formula, space group, system, theory, remark, result
rock-salt lead telluride, Fm-3m, "neutral Cu interstitial, 32-atom supercell, Te-rich conditions", PBE, doubtful: it includes the strain energy of another functional's geometry, formation enthalpy 1.0 eV
WAs, I4_1md, "(110) surface, 4.7-Å-thick slab", PBEsol, doubtful: it includes the strain energy of another functional's geometry, surface formation energy 1.2 J/m²
KNiFeAs2, I-4m2, "(100) surface, 7.6-Å-thick slab", MACE-MPA-0 (machine-learned potential), -, surface formation energy 0.7 J/m²
WMo2Si6, C222, "(001) surface, 13.2 Å film", SCAN, -, work function 4.2 eV
ordered Sn0.25Si0.75, P2/m, "(100) surface, slab thickness 5.7 Å, H-passivated", SCAN, doubtful: it includes the strain energy of another functional's geometry, γ (relative to bulk and molecular H2) 0.189 J/m²
In2GaPAs2, Cm, "(010) surface, 4.2-Å-thick slab", WC, -, electron affinity (EA) 3.5 eV
cubic Laves phase CaRh2, -, "neutral Rh vacancy, 24-atom supercell, Ca-rich conditions", PBE, -, formation enthalpy 0.8 eV
MgInPO5, P2_1/c, -, PBEsol, -, formation enthalpy -2.2 eV atom⁻¹